Calculations on Si4GeSn3 [Pmm2] (at 0.5 GPa) with GFN1-xTB (tight binding) yield a lowest optical phonon at the zone centre (negative if imaginary) of 33.98 cm⁻¹.

Calculations on SrTiF5 [C2/c] (at 6 GPa) with AM05 yield a theoretical band gap of 0.17 eV.